Computed values

Q: What does DFT-LDA give for BaSr3Ag4Se6 (space group Cm) (remark: doubtful: it includes the strain energy of another functional's geometry)?
A: The mixing energy relative to Ba₂Ag₂Se₃ and Sr₂Ag₂Se₃ in the C2/m structure is -5.908 meV per atom.